With DFT (r2SCAN), we obtain for AlInTaHf in P4mm a density of 11.03 g/cm3, an average nearest-neighbour interatomic distance of 2.887 Å, an a-axis lattice constant of 2.975 Å, a c of 8.524 Å and a mean Ta-site bond distance (CN = 12) of 2.962 Å.

With DFT (r2SCAN), we obtain for AlGa4N2As3 in R3m a density of 5.234 g/cm3, an average nearest-neighbour interatomic distance of 2.154 Å, an a-axis lattice constant of 3.666 Å, a c of 45.69 Å and a mean N-site bond distance (CN = 4) of 2.118 Å.

Calculations on Ag2CuIr3Sc6 in Immm with DFT (r2SCAN) yield a density of 8.876 g/cm3, an average nearest-neighbour interatomic distance of 2.803 Å, an a-axis lattice constant of 4.634 Å, a length of lattice vector b of 6.542 Å, a c of 13.89 Å and an average distance from Cu to its 8 nearest neighbors of 2.795 Å.

With DFT (r2SCAN), we obtain for Al3Ga2In2As7 in R3m a density of 4.739 g/cm3, an average nearest-neighbour interatomic distance of 2.477 Å, an a-axis lattice constant of 4.096 Å, a c of 70.50 Å and a mean As-site bond distance (CN = 4) of 2.513 Å.

With DFT (r2SCAN), we obtain for LuCsO2 in P63/mmc a density of 7.936 g/cm3, an average nearest-neighbour interatomic distance of 2.480 Å, an a-axis lattice constant of 3.472 Å, a c of 13.62 Å and a mean Cs-site bond distance (CN = 6) of 3.050 Å. As measured, LuCsO2 (phase not stated) has a density of 7.8 g/cm³.

With DFT (r2SCAN), we obtain for Mg4Te3O in P-43m a density of 3.912 g/cm3, an average nearest-neighbour interatomic distance of 2.344 Å, an a-axis lattice constant of 5.949 Å and an avg. 1NN shell distance (Mg site) of 2.082 Å.

With r2SCAN+rVV10, we obtain for TiSTe in P3m1 a density of 4.807 g/cm3, an average nearest-neighbour interatomic distance of 2.531 Å, an a-axis lattice constant of 3.593 Å, a c of 12.82 Å and a mean Ti-site bond distance (CN = 3) of 2.400 Å.

Calculations on Ga2Si2O7 in Fd-3m with hybrid DFT (HSE06) yield a density of 5.441 g/cm3, an average nearest-neighbour interatomic distance of 1.811 Å, an a-axis lattice constant of 9.090 Å and a mean Ga-site bond distance (CN = 2) of 1.968 Å.

Calculations on Mo2TaN3 in Amm2 with DFT (PBEsol) yield a density of 11.31 g/cm3, an average nearest-neighbour interatomic distance of 2.175 Å, an a-axis lattice constant of 2.842 Å, a length of lattice vector b of 2.871 Å, a c of 14.93 Å and a mean Mo-site bond distance (CN = 6) of 2.185 Å.

Calculations on LiLuS2 in P-3m1 with hybrid DFT (HSE06) yield a density of 5.161 g/cm3, an average nearest-neighbour interatomic distance of 2.695 Å, an a-axis lattice constant of 3.783 Å, a c of 6.387 Å and a mean Lu-site bond distance (CN = 6) of 2.685 Å.

With DFT (r2SCAN), we obtain for Pb2GeS2Se in I4/mmm a density of 6.909 g/cm3, an average nearest-neighbour interatomic distance of 2.819 Å, an a-axis lattice constant of 4.139 Å, a c of 17.68 Å and a mean Ge-site bond distance (CN = 6) of 2.852 Å.

Calculations on InAg in P63/mmc with DFT (r2SCAN) yield a density of 8.139 g/cm3, an average nearest-neighbour interatomic distance of 2.840 Å, an a-axis lattice constant of 4.315 Å, a c of 5.635 Å and a mean Ag-site bond distance (CN = 8) of 2.851 Å.

With DFT (r2SCAN), we obtain for PbCdK2O4 in I-42m a density of 4.890 g/cm3, an average nearest-neighbour interatomic distance of 2.228 Å, an a-axis lattice constant of 5.044 Å, a c of 12.33 Å and a mean K-site bond distance (CN = 4) of 2.593 Å.

With DFT (r2SCAN), we obtain for Cd3MgSeS3 in R3m a density of 4.367 g/cm3, an average nearest-neighbour interatomic distance of 2.507 Å, an a-axis lattice constant of 8.320 Å, a c of 10.21 Å, an average distance from S to its 4 nearest neighbors of 2.530 Å and an average distance from Se to its 4 nearest neighbors of 2.612 Å.

Calculations on PbPt5 in Cmmm with DFT (r2SCAN) yield a density of 19.81 g/cm3, an average nearest-neighbour interatomic distance of 2.800 Å, an a-axis lattice constant of 4.145 Å, a length of lattice vector b of 12.10 Å, a c of 3.956 Å and a mean Pb-site bond distance (CN = 12) of 2.875 Å.

Calculations on Al2CuIrW2 in F222 with DFT (PBEsol) yield a density of 12.68 g/cm3, an average nearest-neighbour interatomic distance of 2.509 Å, an a-axis lattice constant of 4.877 Å, a length of lattice vector b of 7.871 Å, a c of 9.244 Å and an avg. 1NN shell distance (W site) of 2.570 Å.

With DFT (r2SCAN), we obtain for hafnium germanate (HfGeO4) in I41/amd a density of 7.515 g/cm3, an average nearest-neighbour interatomic distance of 1.804 Å, an a-axis lattice constant of 6.671 Å, a c of 6.258 Å and a mean Ge-site bond distance (CN = 4) of 1.742 Å.

Calculations on Zr3SeS in Cmcm with r2SCAN+D3(BJ) yield a density of 6.291 g/cm3, an average nearest-neighbour interatomic distance of 2.661 Å, an a-axis lattice constant of 5.063 Å, a length of lattice vector b of 15.83 Å, a c of 5.068 Å and an average distance from Se to its 5 nearest neighbors of 2.731 Å.

Calculations on YAlOSe2 in P4/nmm with hybrid DFT (HSE06) yield a density of 5.041 g/cm3, an average nearest-neighbour interatomic distance of 2.308 Å, an a-axis lattice constant of 3.852 Å, a c of 12.87 Å and a mean Al-site bond distance (CN = 6) of 2.623 Å.

Calculations on CsAsN2 in Fd-3m with hybrid DFT (HSE06) yield a density of 5.911 g/cm3, an average nearest-neighbour interatomic distance of 2.153 Å, an a-axis lattice constant of 8.093 Å and a mean As-site bond distance (CN = 4) of 1.752 Å.

With DFT (r2SCAN), we obtain for Co2LaSi in R-3m a density of 6.865 g/cm3, an average nearest-neighbour interatomic distance of 2.463 Å, an a-axis lattice constant of 3.996 Å, a c of 14.95 Å and a mean Co-site bond distance (CN = 6) of 2.375 Å.

With r2SCAN+D3(BJ), we obtain for Ga2Sb2SeSTe4 in P2/m a density of 6.016 g/cm3, an average nearest-neighbour interatomic distance of 2.754 Å, an a-axis lattice constant of 7.124 Å, a length of lattice vector b of 3.972 Å, a c of 10.03 Å and a lattice angle β of the conventional cell of 102.3 degrees.

Calculations on CaCuRuGe2 in I-4m2 with DFT (r2SCAN) yield a density of 6.620 g/cm3, an average nearest-neighbour interatomic distance of 2.581 Å, an a-axis lattice constant of 4.063 Å, a c of 10.63 Å and a mean Cu-site bond distance (CN = 4) of 2.436 Å.

With DFT (r2SCAN), we obtain for Bi3Cs3SeS5 in Cm a density of 5.585 g/cm3, an average nearest-neighbour interatomic distance of 3.010 Å, an a-axis lattice constant of 7.274 Å, a length of lattice vector b of 12.60 Å, a c of 8.558 Å and a lattice angle β of the conventional cell of 106.5 degrees.

With DFT (r2SCAN), we obtain for CoCuAl2 in P4/mmm a density of 6.046 g/cm3, an average nearest-neighbour interatomic distance of 2.506 Å, an a-axis lattice constant of 4.070 Å, a c of 2.926 Å and a mean Co-site bond distance (CN = 12) of 2.630 Å.

Calculations on AlInAg2Te2Se2 in P1 with hybrid DFT (HSE06) yield a density of 5.443 g/cm3, an average nearest-neighbour interatomic distance of 2.559 Å, an a-axis lattice constant of 6.270 Å, a length of lattice vector b of 6.277 Å, a c of 7.353 Å and a mean Te-site bond distance (CN = 4) of 2.756 Å.

With DFT (r2SCAN), we obtain for InSbS in P21/m a density of 5.194 g/cm3, an average nearest-neighbour interatomic distance of 2.646 Å, an a-axis lattice constant of 4.870 Å, a length of lattice vector b of 4.073 Å, a c of 8.964 Å and a lattice angle β of the conventional cell of 105.0 degrees.

Calculations on Ti5Rh4Co in P4/mmm with DFT (r2SCAN) yield a density of 8.200 g/cm3, an average nearest-neighbour interatomic distance of 2.643 Å, an a-axis lattice constant of 3.130 Å, a c of 14.68 Å and a mean Co-site bond distance (CN = 8) of 2.596 Å.

With DFT (r2SCAN), we obtain for GaLi3 in Fm-3m (-2.4% biaxial strain in the (110) plane) a density of 2.457 g/cm3, an average nearest-neighbour interatomic distance of 2.678 Å, a distance from gallium to the closest atom in its first coordination shell of 2.681 Å, a maximum distance from Ga to its first-shell neighbors of 2.738 Å and a strain along the (110) plane normal of 0.894 %.

Calculations on HfTa2C3 in Immm with DFT (r2SCAN) yield a density of 13.88 g/cm3, an average nearest-neighbour interatomic distance of 2.247 Å, an a-axis lattice constant of 3.194 Å, a length of lattice vector b of 4.510 Å, a c of 9.577 Å and a mean Hf-site bond distance (CN = 6) of 2.273 Å.

With DFT (r2SCAN), we obtain for Lu4Te3SeS3 in C2 a density of 7.099 g/cm3, an average nearest-neighbour interatomic distance of 2.713 Å, an a-axis lattice constant of 6.659 Å, a length of lattice vector b of 13.67 Å, a c of 6.671 Å and a lattice angle β of the conventional cell of 104.3 degrees.

Calculations on AlGaIn2SbAs2P in Cm with DFT (r2SCAN) yield a density of 4.944 g/cm3, an average nearest-neighbour interatomic distance of 2.487 Å, an a-axis lattice constant of 13.90 Å, a length of lattice vector b of 4.221 Å, a c of 7.301 Å and a lattice angle β of the conventional cell of 99.61 degrees.